{"compound": "α-tungsten monoboride", "space_group": "I41/amd", "method": "PBEsol + Boltzmann transport", "remark": "the same calculation in r2SCAN missed its lab check", "a-axis phonon-limited resistivity at 295 K [μΩ cm]": 13.7, "ρ_ph along the c axis at 295 K [μΩ cm]": 18.7, "average electrical resistivity over crystal directions at 295 K, phonon scattering only [μΩ cm]": 15.1}
{"compound": "orthorhombic Ir3Li", "space_group": "Imm2", "method": "r2SCAN + SOC + Boltzmann transport", "remark": "the same calculation in r2SCAN missed its lab check", "a-axis phonon-limited resistivity at 295 K [μΩ cm]": 10.8, "electrical resistivity due to phonon scattering at 295 K, current along b [μΩ cm]": 28.7, "ρ_ph along the c axis at 295 K [μΩ cm]": 22.3, "average electrical resistivity over crystal directions at 295 K, phonon scattering only [μΩ cm]": 17.4}
{"compound": "cubic Laves phase LaAl2", "method": "RPBE + Boltzmann transport", "remark": "the same calculation in r2SCAN missed its lab check", "electron-phonon resistivity ρ_e-ph at T = 295 K [μΩ cm]": 56.5, "electron-phonon resistivity ρ_e-ph at T = 373 K [μΩ cm]": 71.4}